Simulation summary

DFT-LDA run on MgCdZn2O4 (space group Amm2) finished: calculated VBM–CBM gap = 0.64 eV